Simulation summary

Formula  Symmetry  System  Method  Remark  Result
ruthenium aluminide  #221  sheared along [001] on (110), cell otherwise free to relax  GGA-PBEsol  past the first instability in r2SCAN  true shear stress τ at γ = 21% 18.5 GPa; true shear stress τ at γ = 22.8% 18.6 GPa; true shear stress τ at γ = 24.5% 18.5 GPa; true shear stress τ at γ = 28% 18.0 GPa
silicon  #227  ordered alloy with Sn substituting for 1 of 32 Si atoms, electrically neutral I-43m cell of Si31Sn, shear loading along [11-2] on (111), fully relaxed apart from the imposed shear  r²SCAN  -  true shear stress τ at γ = 1.4% 0.81 GPa; true shear stress τ at γ = 3.5% 1.96 GPa; true shear stress τ at γ = 7% 3.71 GPa; true shear stress τ at γ = 10.5% 5.18 GPa; true shear stress τ at γ = 14% 6.33 GPa; true shear stress τ at γ = 17.5% 7.17 GPa
tantalum mononitride  #187  WC-type crystal, [11-2-3] shear loading on (11-22), cell otherwise free to relax  RPBE  -  true shear stress τ at γ = 21% 44.0 GPa; true shear stress τ at γ = 24.5% 45.7 GPa; true shear stress τ at γ = 26.2% 45.3 GPa; true shear stress τ at γ = 28% 43.3 GPa
tungsten  #229  sheared along [1-10] on (110), cell otherwise free to relax  r²SCAN  -  true shear stress τ at γ = 1.4% 2.56 GPa; true shear stress τ at γ = 3.5% 6.27 GPa; true shear stress τ at γ = 7% 11.8 GPa; true shear stress τ at γ = 10.5% 16.8 GPa; true shear stress τ at γ = 14% 20.1 GPa; true shear stress τ at γ = 15.8% 20.6 GPa
nickel monosilicide  #62  structure type MnP, b < a < c, shear plane (010), shear direction [100], all other σij = 0  GGA-PBEsol  not well converged with the k-mesh, so an early peak may not be real  true shear stress τ at γ = 1.4% 1.95 GPa; true shear stress τ at γ = 3.5% 4.82 GPa; true shear stress τ at γ = 7% 9.27 GPa; true shear stress τ at γ = 10.5% 12.9 GPa; true shear stress τ at γ = 12.2% 14.2 GPa; true shear stress τ at γ = 14% 14.9 GPa
indium(III) phosphide  #216  ordered alloy with Ga substituting for 1 of 4 In atoms, electrically neutral P-43m cell of In3GaP4, shear loading along [11-2] on (111), fully relaxed apart from the imposed shear  RPBE  -  true shear stress τ at γ = 1.4% 0.38 GPa; true shear stress τ at γ = 3.5% 0.91 GPa; true shear stress τ at γ = 7% 1.73 GPa; true shear stress τ at γ = 10.5% 2.43 GPa; true shear stress τ at γ = 14% 3.03 GPa; true shear stress τ at γ = 17.5% 3.52 GPa
C  Fd-3m  in shear on (111) along [11-2], other stresses relaxed  GGA-PBEsol  -  true shear stress τ at γ = 21% 78.9 GPa; true shear stress τ at γ = 24.5% 85.1 GPa; true shear stress τ at γ = 28% 89.3 GPa; true shear stress τ at γ = 31.5% 92.3 GPa; true shear stress τ at γ = 32.6% 92.7 GPa; true shear stress τ at γ = 33.2% 92.7 GPa
tantalum metal  #229  sheared along [1-11] on (110), cell otherwise free to relax  GGA-PBEsol  -  true shear stress τ at γ = 1.4% 0.88 GPa; true shear stress τ at γ = 3.5% 2.17 GPa; true shear stress τ at γ = 7% 4.17 GPa; true shear stress τ at γ = 10.5% 5.32 GPa; true shear stress τ at γ = 14% 6.07 GPa; true shear stress τ at γ = 17.5% 7.37 GPa
molybdenum disilicide  #139  C11b structure, (001)[110] shear, all other stress components relaxed  r²SCAN  -  true shear stress τ at γ = 1.4% 2.98 GPa; true shear stress τ at γ = 3.5% 7.43 GPa; true shear stress τ at γ = 7% 14.7 GPa; true shear stress τ at γ = 10.5% 21.3 GPa; true shear stress τ at γ = 14% 27.1 GPa; true shear stress τ at γ = 17.5% 32.1 GPa
gallium(III) arsenide  #216  ordered alloy with Be substituting for 1 of 8 Ga atoms, electrically neutral F-43m cell of Ga7BeAs8, shear loading along [11-2] on (111), fully relaxed apart from the imposed shear  r²SCAN  -  true shear stress τ at γ = 42% 6.70 GPa; true shear stress τ at γ = 45.5% 6.61 GPa
titanium disilicide  #70  C54 phase, b < a < c, (001)[110] shear, all other stress components relaxed  r²SCAN  -  true shear stress τ at γ = 1.4% 1.22 GPa; true shear stress τ at γ = 3.5% 3.05 GPa; true shear stress τ at γ = 7% 6.17 GPa; true shear stress τ at γ = 10.5% 9.28 GPa; true shear stress τ at γ = 14% 12.1 GPa; true shear stress τ at γ = 17.5% 14.5 GPa